Simulation summary

formula  system  theory  result
first transition state in the aqueous cleavage of the B-O bond of B(OH)2-OSi(OH)3 (a cluster model of borosilicate glass) by NH3  3 further explicit waters, etchant at 1 mol/L, associative path; at this point: B-N forms  ωB97M-V/SMD//B3LYP-D4  B-O Wiberg bond order (bond to the leaving group) 0.93; intrinsic atomic orbital charge on the central B 0.94 e; intrinsic atomic orbital charge on the leaving O -0.87 e; B-N Wiberg bond order (forming bond) 0.11
first intermediate in the aqueous cleavage of the B-O bond of B(OH)2-OSi(OH)3 (a cluster model of borosilicate glass) by H3PO4  2 further explicit waters, etchant at 1 mol/L, associative path; at this point: adduct  ωB97M-V/SMD//B3LYP-D4  B-O Wiberg bond order (bond to the leaving group) 0.78; intrinsic atomic orbital charge on the central B 0.89 e; intrinsic atomic orbital charge on the leaving O -0.91 e
first transition state in the aqueous cleavage of the B-O bond of B(OH)2-OSi(OH)3 (a cluster model of borosilicate glass) by water (helped by ethylenediamine)  3 further explicit waters, etchant at 1 mol/L, associative path; at this point: B-O forms  ωB97M-V/SMD//B3LYP-D4  B-O Wiberg bond order (bond to the leaving group) 0.90; intrinsic atomic orbital charge on the central B 0.91 e; intrinsic atomic orbital charge on the leaving O -0.89 e; B-O Wiberg bond order (forming bond) 0.30
first transition state in the aqueous cleavage of the B-O bond of B(OH)2-OSi(OH)3 (a cluster model of borosilicate glass) by acid hydrolysis with H3O⁺  1 further explicit water, etchant at 1 mol/L, associative path; at this point: B-O forms  ωB97M-V/SMD//B3LYP-D4  B-O Wiberg bond order (bond to the leaving group) 0.88; intrinsic atomic orbital charge on the central B 0.95 e; intrinsic atomic orbital charge on the leaving O -0.88 e; B-O Wiberg bond order (forming bond) 0.31
first transition state in the aqueous cleavage of the B-O bond of B(OH)F-OSi(OH)3 (a cluster model of borosilicate glass) by F⁻  3 further explicit waters, etchant at 1 mol/L, associative path; at this point: B-F forms  ωB97M-V/SMD//B3LYP-D4  B-O Wiberg bond order (bond to the leaving group) 0.96; intrinsic atomic orbital charge on the central B 1.02 e; intrinsic atomic orbital charge on the leaving O -0.88 e; B-F Wiberg bond order (forming bond) 0.15
second intermediate in the aqueous cleavage of the B-O bond of B(OH)2-OSi(OH)3 (a cluster model of borosilicate glass) by NH3  3 further explicit waters, etchant at 1 mol/L, associative path; at this point: adduct  ωB97M-V/SMD//B3LYP-D4  B-O Wiberg bond order (bond to the leaving group) 0.58; intrinsic atomic orbital charge on the central B 0.90 e; intrinsic atomic orbital charge on the leaving O -0.76 e; B-N Wiberg bond order (new bond) 0.63
second intermediate in the aqueous cleavage of the B-O bond of BF2-OSi(OH)3 (a cluster model of borosilicate glass) by water (helped by H3PO4)  3 further explicit waters, etchant at 1 mol/L, associative path; at this point: adduct  ωB97M-V/SMD//B3LYP-D4  B-O Wiberg bond order (bond to the leaving group) 0.57; intrinsic atomic orbital charge on the central B 1.04 e; intrinsic atomic orbital charge on the leaving O -0.78 e